DFT results

Task: estimate the r2SCAN+rVV10 result for one W atom on suspended single-layer 1H-MoTe2 containing one Mo vacancy (remark: not checked against measurements; a trap on the path costs more to leave; leaving the opening costs more).
Answer: barrier to pass through the sheet from where it lands 0.12 eV